{"compound": "Ti3In", "space_group": "#225", "method": "AM05", "net moment [μB/atom]": 0.35}
{"compound": "Co2Al3", "space_group": "I4/mmm", "system": "(001) surface, 14.1 Å film", "method": "DFT (LDA)", "net moment [μB/atom]": 0.24}
{"compound": "Ti4RuCoCu2", "space_group": "P4mm", "method": "HISS", "net moment [μB/atom]": 0.21}
{"compound": "YMnFeGe2", "space_group": "#119", "method": "DFT-HSE06", "net moment [μB/atom]": 1.34}
{"compound": "LiSr2RuO6", "space_group": "I4/m", "method": "DFT-r2SCAN", "net moment [μB/atom]": 0.10}
{"compound": "silver iron oxide (0 0 1)", "space_group": "#15", "system": "thickness t = 5.0 Å", "method": "DFT-HSE06", "remark": "doubtful: the run may have ended in a false, metastable or unconverged electronic or spin state", "net moment [μB/atom]": 0.75}
{"compound": "MnGa2S4", "space_group": "R3m", "method": "rev-vdW-DF2", "net moment [μB/atom]": 0.61}
{"compound": "SrLaNiO4 (1 0 0)", "space_group": "#107", "system": "thickness t = 9.5 Å", "method": "optPBE-vdW", "net moment [μB/atom]": 0.11}